crystal	space group	measured	functional	result
orthorhombic RuVO2F6	Amm2, #38	-	r²SCAN+rVV10	mass density 4.23 g/cc; ΔE vs. competing phases 32 meV per atom; atomisation energy per atom 4.52 eV/atom
hexagonal Ti4Au5C3	P6_3/mmc, #194	-	r2SCAN	mass density 11.98 g/cc; ΔE vs. competing phases 3 meV per atom; atomisation energy per atom 5.51 eV/atom; electronic density of states at the Fermi level N(EF) 0.29 per eV per atom
BaS	P63/mmc	BaS (Fm-3m): density = 4.25 g/cm³ (given as specific gravity), cohesive energy = 218 kcal/mol, or 4.73 eV per atom	r2SCAN	mass density 4.25 g/cc; ΔE vs. competing phases 12 meV per atom; atomisation energy per atom 4.91 eV/atom
orthorhombic K2SrBr4	Pbam, #55	-	r2SCAN	mass density 3.13 g/cc; ΔE vs. competing phases 0 meV per atom; atomisation energy per atom 3.44 eV/atom
cubic BiB3S6	Pa-3, #205	-	r²SCAN+rVV10	mass density 4.13 g/cc; ΔE vs. competing phases 15 meV per atom; atomisation energy per atom 4.43 eV/atom
cubic RuSi31	I-43m, #217	-	r2SCAN	mass density 2.51 g/cc; ΔE vs. competing phases 84 meV per atom; atomisation energy per atom 4.69 eV/atom
BiZnO2Cl	P4mm	-	r2SCAN	mass density 6.34 g/cc; ΔE vs. competing phases 29 meV per atom; atomisation energy per atom 3.62 eV/atom
rhombohedral Ta3CuC2S2	R-3m, #166	-	r2SCAN	mass density 11.05 g/cc; atomisation energy per atom 6.82 eV/atom; electronic density of states at the Fermi level N(EF) 0.187 per eV per atom
monoclinic Cs3SeS4	C2/m, #12	-	r²SCAN+rVV10	mass density 3.47 g/cc; ΔE vs. competing phases 83 meV per atom; atomisation energy per atom 3.05 eV/atom
Dy2Ge2O7	Fd-3m	-	r2SCAN	mass density 7.92 g/cc; ΔE vs. competing phases -53 meV per atom
orthorhombic NaMn6Ti8O24	Pmmm, #47	-	HSE06	mass density 4.57 g/cc; ΔE vs. competing phases 58 meV per atom
orthorhombic CeTh7O16	Fmmm, #69	-	r2SCAN	mass density 9.64 g/cc; ΔE vs. competing phases 3 meV per atom; atomisation energy per atom 7.92 eV/atom
BiTeSe	P-1	-	r²SCAN+rVV10	mass density 7.09 g/cc; atomisation energy per atom 2.86 eV/atom
monoclinic Hf8HgZn2C6Bi	P2_1/m, #11	-	r2SCAN	mass density 12.15 g/cc; ΔE vs. competing phases 27 meV per atom; atomisation energy per atom 6.49 eV/atom; electronic density of states at the Fermi level N(EF) 0.22 per eV per atom
orthorhombic Cu2Au2Te5Se	Pmmn, #59	-	r2SCAN	mass density 7.85 g/cc; atomisation energy per atom 2.85 eV/atom; electronic density of states at the Fermi level N(EF) 0.57 per eV per atom
BSF	P-3m1	-	optB86b-vdW	mass density 2.46 g/cc; ΔE vs. competing phases 13 meV per atom